molecular O2 trapped interstitially in an amorphous In/Ga/Zn oxide, In:Ga:Zn = 2:1:1 was studied in HSE (remark: a learned potential made the glass; not checked against measurements, and a related check on crystals missed), where its standard deviation over sites beside voids of the effective correlation energy U equals 0.43 eV.
Within HISS, molecular O2 trapped interstitially in an amorphous In/Ga/Zn oxide, In:Ga:Zn = 1:1:2 (remark: a learned potential made the glass; not checked against measurements, and a related check on crystals missed) is found to have a standard deviation over sites beside voids of the effective correlation energy U of 0.55 eV.